Al2CS (110) surface (I-42d), film 10.6 angstroms in thickness by rMS-RPBEl -> calculated lowest direct band-gap energy E_dir 1.585 eV
pilsenite (Bi4Te3), (11-20)-oriented surface, film 4.5 angstroms in thickness by DFT (LDA) -> electron work function 4.23 eV
KRhSe2 (R3m), (11-20) surface, 9.6 Å film by r2SCAN+D3(BJ) -> conduction band minimum below the vacuum level 3.42 eV
Mg4ZrNb3N8 (R-3m), substitutional tungsten impurity at the niobium site, 1 of 6 replaced by SG4 -> near-Fermi-level density of states (DOS, window half-width ≈ 0.4 eV) 0.296 states/eV per atom